Calculated properties

1. NaAg2Sb [Fm-3m]: SevenNet-l3i5 (machine-learned potential) formation energy per atom -0.1 eV atom⁻¹
2. HfVCSi [P4/mmm]: DFT-PBE formation energy per atom 0.2 eV atom⁻¹
3. AgIn [P3m1]: BLYP formation energy per atom 0.1 eV atom⁻¹
4. TaTiMo [I4mm]: DFT-PBEsol formation energy per atom -0.1 eV atom⁻¹